Ni4LaCaSi2 [P-6m2] by r2SCAN meta-GGA -> ωp 5.30 eV, Fermi velocity vF (rms) 5.95 ×10⁵ m/s, ρλ 10.9 ×10⁻¹⁶ Ω m², lowest plasma frequency ωp 1.89 eV, ħω_p (max) 6.35 eV, resistivity–mean free path product along the best axis 7.71 ×10⁻¹⁶ Ω m²
Hg3Er [P63/mmc] by r2SCAN meta-GGA -> ωp 5.43 eV, Fermi velocity vF (rms) 7.78 ×10⁵ m/s, ρλ 13.6 ×10⁻¹⁶ Ω m², lowest plasma frequency ωp 5.17 eV, ħω_p (max) 5.55 eV, resistivity–mean free path product along the best axis 13.1 ×10⁻¹⁶ Ω m²
L10-ordered GaMn by r2SCAN meta-GGA -> ωp 3.68 eV, Fermi velocity vF (rms) 4.72 ×10⁵ m/s, ρλ 18.9 ×10⁻¹⁶ Ω m², lowest plasma frequency ωp 3.13 eV, ħω_p (max) 4.59 eV, resistivity–mean free path product along the best axis 12.2 ×10⁻¹⁶ Ω m²
B19 PtMo by r2SCAN meta-GGA -> ωp 5.07 eV, Fermi velocity vF (rms) 4.60 ×10⁵ m/s, ρλ 10.0 ×10⁻¹⁶ Ω m², lowest plasma frequency ωp 3.53 eV, ħω_p (max) 6.21 eV, resistivity–mean free path product along the best axis 7.41 ×10⁻¹⁶ Ω m²
NiMoGe [Pnma] by r2SCAN meta-GGA -> ωp 1.87 eV, Fermi velocity vF (rms) 2.04 ×10⁵ m/s, ρλ 31.5 ×10⁻¹⁶ Ω m², lowest plasma frequency ωp 1.50 eV, ħω_p (max) 2.15 eV, resistivity–mean free path product along the best axis 23.8 ×10⁻¹⁶ Ω m²
PdAu3Zn4 [Pmma] by r2SCAN meta-GGA -> ωp 8.00 eV, Fermi velocity vF (rms) 11.9 ×10⁵ m/s, ρλ 9.44 ×10⁻¹⁶ Ω m², lowest plasma frequency ωp 7.83 eV, ħω_p (max) 8.25 eV, resistivity–mean free path product along the best axis 9.07 ×10⁻¹⁶ Ω m²
SrMg2Pd3 [P6/mmm] by r2SCAN meta-GGA -> ωp 5.24 eV, Fermi velocity vF (rms) 8.09 ×10⁵ m/s, ρλ 15.3 ×10⁻¹⁶ Ω m², lowest plasma frequency ωp 4.01 eV, ħω_p (max) 7.08 eV, resistivity–mean free path product along the best axis 9.42 ×10⁻¹⁶ Ω m²
SnTaTi [I4/mmm] by r2SCAN meta-GGA -> ωp 3.02 eV, Fermi velocity vF (rms) 3.68 ×10⁵ m/s, ρλ 20.8 ×10⁻¹⁶ Ω m², lowest plasma frequency ωp 3.01 eV, ħω_p (max) 3.05 eV, resistivity–mean free path product along the best axis 19.7 ×10⁻¹⁶ Ω m²